Calculated properties

crystal & space group & method & result & experiment \\
\hline
TaWSe$_{4}$ & P$\bar{6}$m2 & rev-vdW-DF2 & ρ 8.831 g/cm³; mean NN distance 2.575 Å; lattice parameter along the a axis 3.376 Å; unit-cell edge length c 12.97 Å; Se-site bond length averaged over the 3 nearest neighbours 2.575 Å & W0.50Ta0.50Se2 (alloy, CdCl2 type, R-3m): density 8.999 g/cm³ (powder, X-ray density) \\
Cs$_{3}$Bi (cesium bismuthide) & P6$_{3}$/mmc & DFT-PBE & atomic volume 54 Å^3/atom & - \\
Co$_{2}$PtNi$_{2}$ & R3m & DFT-PBEsol & electronic DOS in a window of about ±0.2 eV centered on the Fermi energy 1.223 states/eV per atom; DOS spin polarization near E$_{F}$ -72.02 %; max. atomic spin moment m$_{s}$ 1.775 Bohr magnetons & - \\
NiO & P42/mmc & PET-OMat-S (machine-learned potential) & compression modulus 141 GPa & NiO (Fm-3m): bulk modulus 205 GPa \\